Computed values

m-HfO₂, V_Hf, net magnetization 1 μB (q = +1), 0 μB (q = 0) by DD-r2SCAN (remark: the same atoms are lower as another defect; the host also self-traps holes; such values missed their lab check) -> vertical transition energy for radiative hole capture, initial charge state 0 0.06 eV, vertical optical ionization energy, hole to the valence band, initial charge state +1 2.76 eV